{"formula": "monoclinic HfO2", "sg": "P21/c", "case": "Mg on Hf's site next to interstitial H, net spin 1 μB at charge -2 and 0 μB at charge -3, in a metastable form at charge -2", "xc": "HSE", "remark": "one charge is never the lowest (negative U); the pair isn't bound at some charges; from an extrapolated curve; such values missed their lab check", "relaxation energy (charge -3, from the geometry of charge -2) [eV]": 3.18}
{"formula": "ZnTe", "sg": "F-43m", "case": "Sc on Zn's site", "xc": "r2SCAN+rVV10 with HSE06 band edges + a polaron self-interaction correction", "remark": "spin-orbit coupling matters here, and is left out; less sure for a partly filled d or f shell; a charge may not be stable; this method missed its lab check", "transition level above valence band (+1/0) [eV]": 1.68, "transition level below conduction band (+1/0) [eV]": 0.64}